Computed values

formula, space group, functional, remark, "E_mix (ref. K2Na2PCl and K2Na2AsCl, both Pmn21) [meV/atom]"
K4Na4AsPCl2, Pm, LDA (VWN), doubtful: it includes the strain energy of another functional's geometry, 0.306